Calculated properties

At the r²SCAN level, ScTiRh2 (P4/mmm, no. 123) shows a mean Bader atomic volume of scandium of 9.6 Å3, a mean Bader atomic volume of titanium of 10.1 Å3 and a mean Bader atomic volume of rhodium of 21.4 Å3.